With SevenNet-l3i5 (machine-learned potential), we obtain for Co₂CS (Pmn2₁) (under biaxial strain of -1.5% in the (010) plane, other dimensions fixed) (remark: doubtful: it relaxed to a cell whose proportions differ from the given one's by over 8%) an E_strain of 4.590 meV/atom and an average in-plane stress (tensile positive) of -4.554 GPa.
Calculations on Sr2TiFeO6 (Fm-3m) (+3% uniaxial strain along [110], other dimensions held) with PET-OMat-S (machine-learned potential) yield an E_strain of 8.244 meV/atom and an axial stress under uniaxial loading (tensile positive) of 6.340 GPa.
Calculations on wurtzite InAs (P63mc) (-1% biaxial strain in the (11-20) plane) with PET-OMat-S (machine-learned potential) yield an E_strain of 1.638 meV/atom and an average in-plane stress (tensile positive) of -0.908 GPa.
With MACE-MPA-0+D3(BJ) (machine-learned potential), we obtain for α-LiGaO₂ (uniaxial strain ε = +1.2% along [112̄0]) an E_strain of 1.085 meV/atom and an axial stress under uniaxial loading (tensile positive) of 3.261 GPa.
With PBE, we obtain for Cd₄Ca₄As₃PCl₄ (P6̄m2) (ε_biax = +0.5% in the (0001) plane) an E_strain of 0.337 meV/atom and an average in-plane stress (tensile positive) of 0.515 GPa.
Calculations on HfTaNb₂N₄ (hafnium tantalum niobium nitride) (Pmm2) (under biaxial strain of -1.5% in the (001) plane, other dimensions fixed) with LDA (remark: doubtful) yield an E_strain of 12.93 meV/atom.
Calculations on CdZnSSe (P3m1) (ε_biax = +1% in the (0001) plane) with CHGNet 0.3.0 (machine-learned potential) yield an E_strain of 1.162 meV/atom and an average in-plane stress (tensile positive) of 0.739 GPa.
With PBEsol, we obtain for ZnGeN₂ (R3m) (uniaxial strain ε = +2% along [0001]) an E_strain of 3.860 meV/atom and an axial stress under uniaxial loading (tensile positive) of 5.522 GPa.
With LDA, we obtain for PbSn₄SeTe₄ (I4/mmm) (ε_biax = +2% in the (001) plane) an E_strain of 9.967 meV/atom and an average in-plane stress (tensile positive) of 2.534 GPa.
Calculations on PdNiSi₂ (palladium nickel silicide) (Pmn2₁) (+5.4% shear, axes [001] and [100]) with PET-OMat-S (machine-learned potential) yield an E_strain of 10.35 meV/atom and a shear stress of 4.489 GPa.
With PET-OMAD-S (machine-learned potential), we obtain for TaNbCN (P3m1) (uniaxial strain ε = +0.5% along [11̄00]) an E_strain of 0.379 meV/atom and an axial stress under uniaxial loading (tensile positive) of 2.125 GPa.
Calculations on SnPbSi₄Ge₆ (Pm) (ε_biax = -3% in the (010) plane) with PET-OMat-S (machine-learned potential) yield an E_strain of 18.93 meV/atom and an average in-plane stress (tensile positive) of -4.108 GPa.
With MACE-MPA-0 (machine-learned potential), we obtain for ZrNiSi2 (Pmn21) (-1.5% biaxial strain in the (010) plane) an E_strain of 4.650 meV/atom and an average in-plane stress (tensile positive) of -3.492 GPa.
Calculations on NbWMoSi₆ (niobium tungsten molybdenum silicide) (Fmm2) (ε_biax = +1.6% in the (001) plane) with PET-MAD-S 1.6 (machine-learned potential) yield an E_strain of 10.09 meV/atom and an average in-plane stress (tensile positive) of 7.114 GPa.
With PBE+rVV10L, we obtain for MoSTe (R3m) (ε_biax = -1.5% in the (0001) plane) an E_strain of 6.229 meV/atom and an average in-plane stress (tensile positive) of -3.122 GPa.
Calculations on Ag (R-3m) (+3% uniaxial strain along [1-100]) with PET-OMAD-S (machine-learned potential) yield an E_strain of 4.205 meV/atom and an axial stress under uniaxial loading (tensile positive) of 2.503 GPa.